Simulation summary

Crystal, Space group, Case, Method, Remark, Result
Nb2CSn MAX phase, P63/mmc, -, DFT (r2SCAN), -, density of states within about 0.4 eV of the Fermi energy 0.456 states/eV per atom
TiSnSe4, -, "indium incorporated on the tin sublattice (In_Sn) in a sheet, x_In = 16.7%", DFT (LDA), -, density of states within about 0.4 eV of the Fermi energy 0.329 states/eV per atom
Pt6NiPdSi8, Pm, -, DFT-PBE, -, density of states within about 0.4 eV of the Fermi energy 0.271 states/eV per atom; mixing energy relative to Pt3NiSi4 and Pt3PdSi4 in the Pmc21 structure 1.426 meV per atom
GaAl2In3As3Sb3, Cm, "germanium incorporated on the indium sublattice (Ge_In) (site 2 of 2), x_Ge = 16.7%", PBE+D3, doubtful, density of states within about 0.4 eV of the Fermi energy 0.152 states/eV per atom
In2Ir, Fddd, -, DFT (LDA), -, density of states within about 0.4 eV of the Fermi energy 0.550 states/eV per atom
ZrHfCN, R3m, "sulfur incorporated on the carbon sublattice (S_C), sublattice concentration 1/7", LAK, -, density of states within about 0.4 eV of the Fermi energy 0.228 states/eV per atom
Zn3CrAs2Cl2, Cmm2, "neutral arsenic-on-zinc antisite defect (As_Zn) (site 1 of 2), simulation box of 32 atoms", DFT-PBEsol, -, density of states within about 0.4 eV of the Fermi energy 0.230 states/eV per atom; DOS spin polarization near EF 57.42 %; cell spin magnetic moment 13.05 Bohr magnetons; maximum site-projected spin moment 3.081 Bohr magnetons
PtPdTe2Se2, P3m1, "sulfur incorporated on the selenium sublattice (S_Se) (next to 3 Pt), x_S = 25%", DFT-PBEsol, -, density of states within about 0.4 eV of the Fermi energy 0.375 states/eV per atom
SiSn, Cm, "neutral Sn vacancy (site 2 of 5), 30-atom cell", DFT-PBEsol, -, density of states within about 0.4 eV of the Fermi energy 0.241 states/eV per atom
TiTaCN, R3m, "Bi substituting for Ti, 1 in 13", optB86b-vdW, -, density of states within about 0.4 eV of the Fermi energy 0.332 states/eV per atom
TaS2, -, sheet, DFT-PBEsol, -, density of states within about 0.4 eV of the Fermi energy 0.440 states/eV per atom
V2W5N7, Amm2, "C substituting for N (site 7 of 7), 7.14% C", DFT-PBE, -, density of states within about 0.4 eV of the Fermi energy 0.475 states/eV per atom
Al2Ga2ZnPt, R3m, "neutral platinum-on-gallium antisite defect (Pt_Ga) (4-fold site), simulation box of 24 atoms", DFT-PBEsol, -, density of states within about 0.4 eV of the Fermi energy 0.357 states/eV per atom
GeSiCSn, Cm, -, MS2, -, density of states within about 0.4 eV of the Fermi energy 0.109 states/eV per atom
Al18Ta4WTi, Cmmm, "neutral missing tantalum atom (v_Ta) (site 2 of 2), simulation box of 48 atoms", DFT-PBEsol, -, density of states within about 0.4 eV of the Fermi energy 0.239 states/eV per atom
W3TaSi8, Fmmm, -, DFT (r2SCAN), -, density of states within about 0.4 eV of the Fermi energy 0.210 states/eV per atom
SnSi3CGe3, Pm, -, DFT (LDA), -, density of states within about 0.4 eV of the Fermi energy 0.158 states/eV per atom; G_VRH 48.02 GPa; polycrystalline Young's modulus (Hill) 121.6 GPa; Hill-averaged Poisson ratio 0.266; empirical Vickers hardness estimate 7.252 GPa
D022 ZrAl3, I4/mmm, "neutral Al vacancy (site 2 of 2), 36-atom cell", DFT-PBE, -, density of states within about 0.4 eV of the Fermi energy 0.458 states/eV per atom
Si4Ge3C, P-43m, -, DFT (LDA), -, density of states within about 0.4 eV of the Fermi energy 0.078 states/eV per atom; mixing energy relative to SiGe and SiC in the F-43m structure 265.3 meV per atom
Mo2WTaP4, Cm, "neutral missing phosphorus atom (v_P) (next to 3 Mo, 1 Ta and 2 W), simulation box of 24 atoms", DFT (LDA), -, density of states within about 0.4 eV of the Fermi energy 0.537 states/eV per atom
MoNb2CN2, P-6m2, "ruthenium incorporated on the molybdenum sublattice (Ru_Mo), sublattice concentration 1/4", DFT-PBEsol, -, density of states within about 0.4 eV of the Fermi energy 0.391 states/eV per atom
face-centered cubic Al, -, -, DFT-PBEsol, -, density of states within about 0.4 eV of the Fermi energy 0.388 states/eV per atom
ordered TaW0.5Mo0.5S4, Pmm2, "chlorine incorporated on the sulfur sublattice (Cl_S) (next to 1 Mo and 2 Ta), x_Cl = 12.5%", DFT (r2SCAN), -, density of states within about 0.4 eV of the Fermi energy 0.214 states/eV per atom
Pt3TeSe5, R3, -, DFT (LDA), doubtful, density of states within about 0.4 eV of the Fermi energy 0.285 states/eV per atom
NaTl-type CdLi, -, -, LAK, -, density of states within about 0.4 eV of the Fermi energy 0.326 states/eV per atom
Al5Mo, R-3c, "neutral missing molybdenum atom (v_Mo), simulation box of 48 atoms", DFT (r2SCAN), -, density of states within about 0.4 eV of the Fermi energy 0.258 states/eV per atom
Ti4Si3Ge, Fmmm, -, vdW-DF-cx, -, density of states within about 0.4 eV of the Fermi energy 0.620 states/eV per atom
TaSnSe4, P2/m, -, rev-vdW-DF2, -, density of states within about 0.4 eV of the Fermi energy 0.378 states/eV per atom
WHf3Se8, Pmm2, -, rev-vdW-DF2, -, density of states within about 0.4 eV of the Fermi energy 0.397 states/eV per atom
MoW2GeSi5, P1, "indium incorporated on the germanium sublattice (In_Ge), sublattice concentration 1/4", DFT-PBE, -, density of states within about 0.4 eV of the Fermi energy 0.174 states/eV per atom
rutile IrO2, -, "tungsten incorporated on the iridium sublattice (W_Ir), sublattice concentration 1/8", DFT-PBEsol, -, density of states within about 0.4 eV of the Fermi energy 0.457 states/eV per atom
CsCl-type AlIr, -, "neutral iridium-on-aluminum antisite defect (Ir_Al), simulation box of 32 atoms", AM05, -, density of states within about 0.4 eV of the Fermi energy 0.361 states/eV per atom